We ran r2SCAN meta-GGA on amorphous InGaZnO4 (quenching rate = 3 K/ps) with one O atom replaced by N (charge +1, as N bonded to an O, with O bonded to Ga at 1.87 Å, In at 2.58 Å, and N bonded to Ga at 1.99 Å, Zn at 2.03 Å, In at 2.18 Å) (remark: a learned potential made the glass) and found that its d_O-N is 1.496 Å, its wavenumber of the highest harmonic normal mode of the defect in a frozen host is 842 cm^-1, its Bader charge of that O is -0.87 e and its Bader charge of that N is -0.90 e.